formula  case  theory  remark  result
P on Ge's site with added H near the interface of pseudomorphic Si0.5Ge0.5 on Si(001)  3.5 Å from interface 1 on the Si₀.₅Ge₀.₅ side  HISS  one site in one model; one charge is only metastable; the passivant doesn't stay bonded at the defect; the same calculation in HSE06 missed its lab check  ε(+1/0) − E_VBM, Si₀.₅Ge₀.₅ -0.09 eV
V_Ge center in the near-interface region of SiO₂-on-Si₀.₅Ge₀.₅(001) with Si₀.₅Ge₀.₅ strained in plane to Si  9.1 Å deep in Si₀.₅Ge₀.₅ from interface 2, site coordinated by 2 Ge and 2 Si  HSE06  one site in one model; a nearby site is lower; a lower state of another sort isn't counted; not converged with the cell's size; this method missed its lab check  ε(-1/-2) − E_VBM, Si₀.₅Ge₀.₅ 0.50 eV; conduction band minimum of Si₀.₅Ge₀.₅ minus the (-1/-2) charge transition level 0.24 eV; trap energy ET − EV for the -1/-2 transition, with respect to the a-SiO₂ valence band 5.20 eV; E_CBM(a-SiO₂) − ε(-1/-2) 2.27 eV
Si dangling bond (backed by one Ge, one O and one Si) with As in place of the Si near the interface of HfO2/SiO2 on Si0.5Ge0.5(001) strained to Si  distance into Si₀.₅Ge₀.₅ from interface 1: 0.6 Å (upper (001) face of Si₀.₅Ge₀.₅, SiO₂ overlayer)  r2SCAN  one site in one model; one charge is only metastable; the same calculation in HSE06 missed its lab check  ε(0/-1) − E_VBM, Si₀.₅Ge₀.₅ 0.64 eV; ε(0/-2) − E_VBM, Si₀.₅Ge₀.₅ 0.56 eV; ε(-1/-2) − E_VBM, Si₀.₅Ge₀.₅ 0.49 eV